{"compound": "Ti2BN", "space_group": "Cm", "system": "(511) slab", "method": "r2SCAN", "surface energy [J m⁻²]": 2.34}
{"compound": "ordered InAs0.25P0.75", "space_group": "Amm2", "system": "(100) slab", "method": "r²SCAN+rVV10", "surface energy [J m⁻²]": 0.80}
{"compound": "W4TiC5", "space_group": "P6_3/mmc", "system": "(10-10) slab", "method": "r2SCAN", "surface energy [J m⁻²]": 3.51}
{"compound": "Sr4LiSiS4", "space_group": "Pban", "system": "(021) slab", "method": "r2SCAN", "surface energy [J m⁻²]": 0.50}
{"compound": "K2Sr14Ge3Te9", "space_group": "P1", "system": "(010) surface", "method": "r²SCAN+rVV10", "remark": "may be polar", "surface energy [J m⁻²]": 0.61}
{"compound": "TiThN2", "space_group": "Pnma", "system": "(001) slab", "method": "r2SCAN", "surface energy [J m⁻²]": 2.03}
{"compound": "ZrHf2YN5", "space_group": "Cmcm", "system": "(001) slab", "method": "r2SCAN", "surface energy [J m⁻²]": 1.75}
{"compound": "ZrSn3O8", "space_group": "Pmmm", "system": "(010) surface, another cut", "method": "r2SCAN", "surface energy [J m⁻²]": 1.39}
{"compound": "C40 NbSi2", "system": "(0001) slab", "method": "r2SCAN", "surface energy [J m⁻²]": 2.39}
{"compound": "Nb5Sb4", "space_group": "I4/m", "system": "(210) slab", "method": "r2SCAN", "remark": "perhaps lowered by a distortion", "surface energy [J m⁻²]": 0.95}
{"compound": "Ac3GeSe2", "space_group": "Immm", "system": "(001) surface", "method": "r2SCAN", "surface energy [J m⁻²]": 0.68}
{"compound": "PdS2", "space_group": "P-1", "system": "(001) slab", "method": "r²SCAN+rVV10", "surface energy [J m⁻²]": 0.21}